Simulation summary

Crystal & Space group & Case & Theory & Remark & Phonon-limited in-plane resistivity ρab at 300 K [uOhm cm] & c-axis ρe-ph at 300 K [uOhm cm] & Total EPC strength λ & Electron mean free path λ (300 K) [nm] \\
\hline
Ti6O & P-31m & - & DFT-r2SCAN & - & 91.94 & 41.71 & 0.394 & 3.037 \\
Ru2CaGeP & No. 107 & - & DFT-r2SCAN & - & 29.50 & 22.34 & 0.365 & 6.208 \\
Ag2RuSc3 & No. 123 & in the unit cell of Sc3RuPt2 & DFT-r2SCAN & - & 13.01 & 9.439 & 0.259 & 8.914 \\
Al3Au2Sr & No. 191 & - & DFT-r2SCAN & - & 14.76 & 9.246 & 0.447 & 12.26 \\
NiTiHf2 & No. 99 & - & DFT-r2SCAN & doubtful & 84.43 & 116.7 & 1.030 & 1.446 \\
ZrZn2 & P-62m & - & DFT-PBEsol & doubtful & 95.12 & 61.21 & 0.237 & 6.292 \\
Zn3Cu2Ta & No. 123 & - & DFT-r2SCAN & - & 9.220 & 17.42 & 0.366 & 10.03 \\
ReTiSi & No. 189 & - & DFT-PBEsol & - & 89.65 & 28.62 & 0.230 & 7.200 \\
Co6MoTa & No. 123 & - & DFT-r2SCAN & - & 14.31 & 16.30 & 0.213 & 9.539 \\
V4N2PAs & No. 187 & - & DFT-r2SCAN & - & 53.61 & 68.38 & 0.901 & 2.119 \\
TaMoC2 & P-6 & on the lattice of TaNbC2 & DFT-PBEsol & - & 89.20 & 84.63 & 0.849 & 2.424 \\
PdZrTiHf & No. 99 & - & DFT-r2SCAN & - & 41.08 & 55.77 & 0.559 & 3.105 \\
TaPd3 & I4/mmm & on the lattice of TaNi3 & DFT-PBEsol & - & 4.514 & 5.996 & 0.130 & 28.16 \\
SnNi6Hf & No. 187 & - & DFT-r2SCAN & - & 47.51 & 14.83 & 0.203 & 7.896 \\
YScCSe & P-6m2 & - & DFT-PBEsol & doubtful & 78.17 & 179.6 & 0.197 & 9.879 \\
Ni2YCaAs2 & No. 164 & - & DFT-r2SCAN & - & 11.09 & 778.4 & 0.194 & 15.16 \\
Cu5Ag & No. 189 & in the unit cell of AgZn5 & DFT-PBEsol & doubtful: a control may not isolate what it is meant to, or may not be quite as described & 6.441 & 6.438 & 0.339 & 13.88 \\
GaAgPdCa & No. 160 & in the unit cell of CaPdCuGa & DFT-r2SCAN & - & 23.92 & 105.5 & 1.243 & 3.243 \\
Al4V2Y & No. 139 & in the unit cell of YNb2Al4 & DFT-r2SCAN & - & 37.29 & 39.46 & 0.307 & 5.609 \\
PtIrTiMg & No. 119 & - & DFT-r2SCAN & - & 87.94 & 4.115 & 0.187 & 15.20 \\
Pt5Ag & No. 123 & - & DFT-r2SCAN & - & 13.87 & 26.90 & 0.553 & 5.853 \\
SnV3C2 & No. 194 & - & DFT-r2SCAN & - & 31.87 & 89.10 & 0.769 & 2.510 \\
Nb2TaC3 & No. 187 & in the unit cell of TaMo2C3 & DFT-PBEsol & - & 36.63 & 54.23 & 1.232 & 2.004 \\
ordered ScTe0.5Se0.5 & No. 187 & - & DFT-r2SCAN & - & 57.62 & 42.64 & 0.303 & 4.912 \\